Calculated properties

r²SCAN gives the recoil ejection of HCl from the surface of α-quartz SiO2(0001) with 9.7 geminal silanols per nm², then modified (added HCl: 4.2 per nm²) (kick along the outward normal to the group HCl as a whole, which has no covalent bonds to the surface and whose H lies 0.93 Å below the highest atom, 1.44 nm² cell at 0 K) a H-Cl bond length within the group (before the kick) of 1.31 Å, a H-Cl distance at its nearest contact with the surface (before the kick) of 2.08 Å, a total Bader charge of the group (before the kick) of -0.05 e and a Bader charge of the kicked H (before the kick) of 0.40 e.